Calculated properties

With RPBE//rev-vdW-DF2, we obtain for the reaction Ru(C2H5)Cp(CO)2* + O* → Ru(C2H5)(CO)2* + cyclo[CH(O)CHCHCHCH]* on Ru(0001) precovered with 5.0 O per nm² (1.59 nm² cell) (remark: the barrier may be too high, as the path starts above the reactants' lowest state; only an estimate, as no saddle converged; the clean surface's cell may differ in width; the clean surface's value is doubtful) an energy of the transition state less that on the clean surface, both relative to the gas of 1.59 eV.
Calculations on HCOOH* → HCOO* + H* on Cp-precovered Mo(321) (2.4 Cp/nm²) (1.67 nm² cell) with r2SCAN+rVV10//rev-vdW-DF2 (remark: the same calculation in rev-vdW-DF2 missed its lab check on clean surfaces' barriers; the layer has a lower arrangement that the search missed; the clean surface's cell may differ in width) yield an energy of the transition state less that on the clean surface, both relative to the gas of -0.26 eV.